Computed values

Within DD-PBE0 on HSE06 geometries, a magnesium–vacancy defect pair (Mg(Hf)–V(O)) in polar orthorhombic HfO2 in Pca21 (charge -1, spin 1/2, on the O site with 3 Hf at a mean 2.10 Å, about C1 symmetry, nucleus: Hf with 6 O at 2.02 to 2.20 Å, with the most spin) (remark: the electron may be partly the host's own) is found to have a Voronoi atomic spin population ρ of 0.250 electrons.